DFT results

Within DFT-PBEsol, N substituting for O (next to 1 Nb) in MoNbO5 (space group No. 129) (substituted fraction x = 1/20) is found to have a density of electronic states g(E) within roughly 0.4 eV on either side of the Fermi level of 0.264 states/eV per atom.

GeSc (space group No. 62) was studied in DFT-PBEsol, where its density of electronic states g(E) within roughly 0.4 eV on either side of the Fermi level equals 0.495 states/eV per atom.

Within DFT-r2SCAN, B substituting for C in CGaMnTi (space group No. 187) (substituted fraction x = 1/8) is found to have a density of electronic states g(E) within roughly 0.4 eV on either side of the Fermi level of 0.541 states/eV per atom, an electron spin polarization in an energy window around EF of 6.69 %, a net spin magnetic moment per cell of 16.75 Bohr magnetons and a largest on-site spin moment of 2.358 Bohr magnetons.

Within DFT-HSE06, Al5TiZn2 (space group No. 2) is found to have a density of electronic states g(E) within roughly 0.4 eV on either side of the Fermi level of 0.256 states/eV per atom.

Within DFT-r2SCAN, neutral H at an interstitial site in OTi12Zr6 (space group No. 166) (supercell size: 38 atoms) is found to have a density of electronic states g(E) within roughly 0.4 eV on either side of the Fermi level of 1.056 states/eV per atom.

Within DFT-PBEsol, Lu substituting for Y (next to 1 As, 2 P and 3 Te) in Y8AsP3Te4 (space group R-3m) (1 in 16) is found to have a density of electronic states g(E) within roughly 0.4 eV on either side of the Fermi level of 0.347 states/eV per atom.

Within HSE12s, a neutral vacant Tm site in cubic Laves phase Al2Tm (supercell size: 24 atoms) (remark: doubtful: the cells may be in different spin or electronic states, so their differences needn't come from the stated change) is found to have a density of electronic states g(E) within roughly 0.4 eV on either side of the Fermi level of 0.400 states/eV per atom and an electron spin polarization in an energy window around EF of -2.03 %.

CNO2Sc4 (space group No. 139) was studied in DFT-HSE06, where its density of electronic states g(E) within roughly 0.4 eV on either side of the Fermi level equals 0.166 states/eV per atom.

Neutral B at an interstitial site in Ba2La4O2Sb3 (space group No. 139) (supercell size: 33 atoms) was studied in DFT-r2SCAN, where its density of electronic states g(E) within roughly 0.4 eV on either side of the Fermi level equals 0.412 states/eV per atom.

Within DFT (LDA), CoGeSiZr (space group No. 160) is found to have a density of electronic states g(E) within roughly 0.4 eV on either side of the Fermi level of 0.574 states/eV per atom.

Within DFT-PBEsol, Zr substituting for Hf in CuHfSn (space group No. 129) (substituted fraction x = 1/8) is found to have a density of electronic states g(E) within roughly 0.4 eV on either side of the Fermi level of 0.426 states/eV per atom.

Within rev-vdW-DF2, La3AuAl3Si2 (space group P31m) is found to have a density of electronic states g(E) within roughly 0.4 eV on either side of the Fermi level of 0.475 states/eV per atom.

Within DFT-r2SCAN, Ge3PtTe4Y8 (space group No. 166) is found to have a density of electronic states g(E) within roughly 0.4 eV on either side of the Fermi level of 0.410 states/eV per atom.

Within HSE03, Co substituting for Ni in Ni2ScZn10 (space group No. 2) (substituted fraction x = 1/4) is found to have a density of electronic states g(E) within roughly 0.4 eV on either side of the Fermi level of 0.355 states/eV per atom.

Within SCAN+rVV10, HfN4Ti5Zr2 (space group No. 25) is found to have a density of electronic states g(E) within roughly 0.4 eV on either side of the Fermi level of 0.491 states/eV per atom.

Within DFT-r2SCAN, Hf substituting for Sc in ScIrCoIn (space group F-43m) (1 in 8) is found to have a density of electronic states g(E) within roughly 0.4 eV on either side of the Fermi level of 0.482 states/eV per atom.

Au2Pt (space group No. 139) was studied in optB86b-vdW, where its density of electronic states g(E) within roughly 0.4 eV on either side of the Fermi level equals 0.492 states/eV per atom.

Within DFT-HSE06, B substituting for N in AgBa2CoN (space group No. 123) (substituted fraction x = 1/6) is found to have a density of electronic states g(E) within roughly 0.4 eV on either side of the Fermi level of 0.422 states/eV per atom.

Within DFT (LDA), Co3FeMnNi3 (space group No. 12) is found to have a density of electronic states g(E) within roughly 0.4 eV on either side of the Fermi level of 1.363 states/eV per atom, an electron spin polarization in an energy window around EF of 4.39 % and a largest on-site spin moment of 2.533 Bohr magnetons.

Within DFT-HSE06, Ge substituting for Sn in AlAu2BaSn (space group No. 67) (substituted fraction x = 1/6) is found to have a density of electronic states g(E) within roughly 0.4 eV on either side of the Fermi level of 0.385 states/eV per atom.

PdCuSn4 (space group Fmmm) was studied in BLYP, where its density of electronic states g(E) within roughly 0.4 eV on either side of the Fermi level equals 0.424 states/eV per atom.

Within rev-vdW-DF2, GeSi2Ti3Zr3 (space group No. 157) is found to have a density of electronic states g(E) within roughly 0.4 eV on either side of the Fermi level of 0.811 states/eV per atom.

Within r2SCAN+D3(BJ)-ATM, Mg7Au (space group Fm-3m) (remark: doubtful) is found to have a density of electronic states g(E) within roughly 0.4 eV on either side of the Fermi level of 0.449 states/eV per atom.

Rh substituting for Co (site 3 of 6) in Co11Ir (space group No. 187) (with 9.09% rhodium) was studied in DFT-PBEsol, where its density of electronic states g(E) within roughly 0.4 eV on either side of the Fermi level equals 1.111 states/eV per atom, its electron spin polarization in an energy window around EF equals -26.87 %, its net spin magnetic moment per cell equals 16.85 Bohr magnetons and its largest on-site spin moment equals 1.765 Bohr magnetons.

Within r2SCAN+SOC, the neutral Rh self-interstitial in In5Rh (space group No. 140) (supercell size: 24 atoms) is found to have a density of electronic states g(E) within roughly 0.4 eV on either side of the Fermi level of 0.348 states/eV per atom.

A neutral vacant C site in CNSiTi3 (space group No. 164) (supercell size: 48 atoms) was studied in r2SCAN+rVV10, where its density of electronic states g(E) within roughly 0.4 eV on either side of the Fermi level equals 0.376 states/eV per atom.

Within optB88-vdW, a neutral vacant Li site in Ba2LiO6Pt (space group No. 225) (supercell size: 40 atoms) is found to have a density of electronic states g(E) within roughly 0.4 eV on either side of the Fermi level of 0.757 states/eV per atom.

Within DFT-r2SCAN, a neutral vacant Si site (site 1 of 2) in Si3Ti2 (space group No. 69) (supercell size: 30 atoms) is found to have a density of electronic states g(E) within roughly 0.4 eV on either side of the Fermi level of 0.477 states/eV per atom.

C substituting for N (site 1 of 8) in Mo3N4Ti (space group No. 156) (with 4.17% carbon) was studied in DFT-PBEsol, where its density of electronic states g(E) within roughly 0.4 eV on either side of the Fermi level equals 0.406 states/eV per atom.

Al substituting for Ga in Ca3Pt4Ga4 (space group I-42m) (1 in 12) was studied in SG4, where its density of electronic states g(E) within roughly 0.4 eV on either side of the Fermi level equals 0.334 states/eV per atom.

Al substituting for Mg in Co4MgZr (space group No. 216) (substituted fraction x = 1/4) was studied in DFT-PBEsol, where its density of electronic states g(E) within roughly 0.4 eV on either side of the Fermi level equals 1.220 states/eV per atom, its electron spin polarization in an energy window around EF equals -40.00 % and its largest on-site spin moment equals 0.870 Bohr magnetons.

Co substituting for Ir in CaIrSr2 (space group No. 62) (substituted fraction x = 1/8) was studied in DFT-r2SCAN, where its density of electronic states g(E) within roughly 0.4 eV on either side of the Fermi level equals 0.592 states/eV per atom.